MgV$_{6}$Ge$_{6}$ [P6/mmm]
functional: r2SCAN
interband ε2 (3 eV): 12
interband ε2 (5 eV): 17

barium germanate (BaGeO$_{3}$) [P$\bar{1}$]
functional: r2SCAN
gap slope with pressure: 39.1 meV/GPa
calculated gap slope with log volume: -2.44 eV
calculated least direct gap slope with log volume: -2.45 eV
hydrostatic bulk modulus: 62.4 GPa

C$_{16}$H$_{10}$O$_{10}$Zn$_{2}$ [P$\bar{1}$]
functional: r2SCAN+rVV10
shear modulus: 12.8 GPa
Young's modulus: 33.2 GPa
Poisson ratio: 0.29
density: 2.25 g/cm³
hydrostatic bulk modulus: 21.5 GPa
universal anisotropy index: 4.8

Cs$_{3}$Cu$_{2}$F$_{7}$ [I4/mmm]
functional: r2SCAN
net magnetic moment: 0.00 μB per atom

SrMn$_{2}$(P$_{2}$O$_{7}$)$_{2}$ [P$\bar{1}$]
functional: r2SCAN+U
largest spin moment within a sphere: 3.32 μB

Tb$_{2}$Rh$_{3}$Sn$_{5}$ [Cmc2$_{1}$]
functional: r2SCAN
electrons per atom (filled shells, Sn 5p): 2.6
band centre from the Fermi level (filled shells, Sn 5p): -3.13 eV

Sc4RuPt3 [I4/mmm]
functional: r2SCAN
plasma frequency: 5.11 eV
rms Fermi velocity: 6.33 ×10⁵ m/s
resistivity times mean free path: 12.8 ×10⁻¹⁶ Ω m²
lowest plasma frequency: 4.54 eV
highest plasma frequency: 6.09 eV
resistivity times mean free path along best axis: 9.54 ×10⁻¹⁶ Ω m²

GaSnS$_{3}$ [P2$_{1}$]
functional: r2SCAN+rVV10
electrons per atom (filled shells, Ga 4s): 1.0
band centre from the Fermi level (filled shells, Ga 4s): -8.71 eV
electrons per atom (filled shells, Ga 4p): 1.7
electrons per atom (filled shells, Sn 5s): 1.5
band centre from the Fermi level (filled shells, Sn 5s): -6.63 eV
electrons per atom (filled shells, Sn 5p): 1.8